DFT results

When nitrogen at an interstitial site (N_i) in SnTa2O6 (space group No. 15) is calculated with the study of a defect (r2SCAN, against HSE06's band edges), the defect's formation energy in mid-gap, under the growth that favours it is 4.48 eV and the interstitial's formation energy in mid-gap, from its element is 3.45 eV. We ran the study of a defect (r2SCAN, against HSE06's band edges, with one trapped carrier's self-interaction removed) on Bi on Hf's site in Hf2(CN2)N2 (space group P-3m1) and found that its defect's formation energy in mid-gap, under the growth that favours it is 2.54 eV. When cadmium at an interstitial site (Cd_i) in In4GeS4 (space group No. 205) is calculated with the study of a defect (r2SCAN, against HSE06's band edges), the defect's formation energy in mid-gap, under the growth that favours it is 0.22 eV and the interstitial's formation energy in mid-gap, from its element is 0.05 eV. When lead at the lutetium position (Pb_Lu) in fergusonite lutetium niobate is calculated with the study of a defect (r2SCAN, against HSE06's band edges), the defect's formation energy in mid-gap, under the growth that favours it is 1.09 eV. We ran the study of a defect (r2SCAN+rVV10, against HSE06's band edges) on iron at an interstitial site (Fe_i) in stannite-type Cu2CdSnTe4 and found that its defect's formation energy in mid-gap, under the growth that favours it is 2.00 eV and its interstitial's formation energy in mid-gap, from its element is 1.90 eV. We ran the study of a defect (r2SCAN, against HSE06's band edges) on iron at an interstitial site (Fe_i) in β-zinc diphosphide (space group No. 14) and found that its defect's formation energy in mid-gap, under the growth that favours it is 2.59 eV and its interstitial's formation energy in mid-gap, from its element is 2.08 eV. When an aluminum-on-copper antisite (Al_Cu) in CuAl3P2Se2 (space group No. 115) is calculated with the study of a defect (r2SCAN, against HSE06's band edges), the defect's formation energy in mid-gap, under the growth that favours it is 1.24 eV. When Sc on Sn's site in SnS2 (space group Fd-3m) is calculated with the study of a defect (r2SCAN, against HSE06's band edges), the defect's formation energy in mid-gap, under the growth that favours it is 1.03 eV. When In on P's site in beta-CdP2 (space group P43212) is calculated with the study of a defect (r2SCAN, against HSE06's band edges), the defect's formation energy in mid-gap, under the growth that favours it is 1.85 eV and the defect's formation energy in mid-gap on its cheapest site, under the growth that favours it is 1.85 eV. When carbon at the nitrogen position (C_N) in (NO2)AsF6 (nitronium hexafluoroarsenate) (space group No. 12) is calculated with the study of a defect (r2SCAN+rVV10, against HSE06's band edges, with one trapped carrier's self-interaction removed), the defect's formation energy in mid-gap, under the growth that favours it is 3.23 eV. When interstitial Br in AlS (space group R3m) is calculated with the study of a defect (r2SCAN+rVV10, against HSE06's band edges), the defect's formation energy in mid-gap, under the growth that favours it is 1.05 eV and the interstitial's formation energy in mid-gap, from its element is -0.64 eV. We ran the study of a defect (r2SCAN+rVV10, against HSE06's band edges) on iron at an interstitial site (Fe_i) in AgZnInSe3 (space group No. 8) and found that its defect's formation energy in mid-gap, under the growth that favours it is 2.19 eV and its interstitial's formation energy in mid-gap, from its element is 1.91 eV.